- monoclinic Ta2HfNbV2C4 in Pm, (1+1) SL: MS2 calculated electronic band gap 0.00 eV
- rhombohedral YbRbSSe in R3m: PBEsol+D3(BJ) (remark: doubtful) DOS within ~0.4 eV of EF 0.800 states/eV per atom